Computed values

## Ge₂Tc₄Y in P4₂/mnm
DFT-r2SCAN results
computed band-gap energy: 0.00 eV

## In₆Ni₁₂TaTe₁₂(010) surface in P1̄, spin-unpolarized
r²SCAN+rVV10 results
surface energy per unit area: 0.34 J m-2

## Y4In2Se7 in C2/m
r²SCAN+rVV10 results
formation enthalpy: -1.77 eV atom⁻¹

## B₁₆Rh₃Zr₇ in R3̄m
DFT-r2SCAN results
average volume per atom: 10.5 Å³ per atom

## CHf₃Te in Cmcm
DFT-r2SCAN results
theoretical density: 12.38 g cm⁻³
energy relative to the most stable decomposition products: 51 meV/atom
cohesion energy: 6.56 eV atom⁻¹
electronic density of states at the Fermi level N(E_F): 0.26 per eV per atom

## Bi₆La₁₂PtSe₅ in C2/m
r²SCAN+rVV10 results
average volume per atom: 32.2 Å³ per atom

## CaInMgSe₈Y₃ in Pmn2₁
derived from HSE06, and from the study of doping limits (r²SCAN+rVV10, against HSE06's band edges) results
energy span from the hole-doping limit to the electron-doping limit: 0.63 eV

## FHK₂ in R3̄m
DFT-r2SCAN results
bulk modulus B: 23 GPa

## CsGaIn₂Sb₂Te₂ in I4̄m2
r²SCAN+rVV10 results
average volume per atom: 35.6 Å³ per atom

## BiFeO₁₂Sb₂Sr₂ in P312
DFT-r2SCAN results
average volume per atom: 14.4 Å³ per atom

## C₄Cl₃Hf₂HgTi₄ in P3̄m1
DFT-PBEsol results
formation enthalpy: -1.16 eV atom⁻¹

## As₂₆Ga₂₆GePb in R3m
r²SCANh results
average volume per atom: 22.9 Å³ per atom

## Hf₂Re(010) surface in Cmcm
DFT-r2SCAN results
surface energy per unit area: 2.36 J m-2

## CoFe₂ in P4/mmm
DFT-r2SCAN results
bulk modulus B: 195 GPa

## CsZr21Bi14N14 in R-3
DFT-r2SCAN results
formation enthalpy: -1.19 eV atom⁻¹

## AlBeGaGeN₄(010) surface in Pc
DFT-r2SCAN results
surface energy per unit area: 1.57 J m-2